Rh7Sn3 [C2/m] by DFT (r2SCAN) => distance from rhodium to the closest atom in its first coordination shell 2.633 Å, d_max from Rh to its first coordination shell 2.928 Å
RhCoRu2Ni2 [Cm] by DFT (PBEsol) => distance from rhodium to the closest atom in its first coordination shell 2.552 Å, d_max from Rh to its first coordination shell 2.640 Å
Sc3CoRh2Pt6 [C2/m, No. 12] by DFT (r2SCAN) => distance from rhodium to the closest atom in its first coordination shell 2.736 Å, d_max from Rh to its first coordination shell 2.852 Å